{"formula": "AsLa6O12", "sg": "R-3", "xc": "r2SCAN", "average volume per atom [Å^3/atom]": 15.8}
{"formula": "MgHfZrZn", "sg": "P4mm", "xc": "r2SCAN", "average volume per atom [Å^3/atom]": 20.2}
{"formula": "ScMg3Zr3", "sg": "P63/m", "xc": "r2SCAN", "average volume per atom [Å^3/atom]": 22.8}
{"formula": "Cs4NpTe8Y3", "sg": "R-3m", "xc": "r²SCAN+rVV10", "average volume per atom [Å^3/atom]": 39.5}
{"formula": "Ba2O2Sb3Sr4", "sg": "I4/mmm", "xc": "r²SCAN+rVV10", "average volume per atom [Å^3/atom]": 31.4}
{"formula": "CsRb2HgF6", "sg": "P21/c", "xc": "r2SCAN", "average volume per atom [Å^3/atom]": 21.8}
{"formula": "CsI6LaRb2", "sg": "R3", "xc": "r²SCAN+rVV10", "average volume per atom [Å^3/atom]": 53.6}
{"formula": "BPd6Sr2Zn", "sg": "R-3m", "xc": "r2SCAN", "average volume per atom [Å^3/atom]": 18.5}
{"formula": "Ni2Sc6Zn", "sg": "Immm", "xc": "r2SCAN", "average volume per atom [Å^3/atom]": 19.5}
{"formula": "AlFeLa4", "sg": "P-1", "xc": "r2SCAN", "average volume per atom [Å^3/atom]": 30.1}
{"formula": "La3AuGe3", "sg": "Imm2", "xc": "r2SCAN", "average volume per atom [Å^3/atom]": 26.0}
{"formula": "Tl3As2F9", "sg": "P-3m1", "xc": "r2SCAN", "average volume per atom [Å^3/atom]": 19.0}
{"formula": "AsCaPd3", "sg": "Imma", "xc": "r2SCAN", "average volume per atom [Å^3/atom]": 18.6}
{"formula": "Rb2Cd3(SO4)3(OH)2·2H2O", "sg": "Cmc2_1", "xc": "r2SCAN", "average volume per atom [Å^3/atom]": 12.8}
{"formula": "AsBaBrYb", "sg": "R3m", "xc": "r²SCAN+rVV10", "average volume per atom [Å^3/atom]": 31.4}
{"formula": "Ag6UF12", "sg": "R-3", "xc": "r2SCAN", "average volume per atom [Å^3/atom]": 16.3}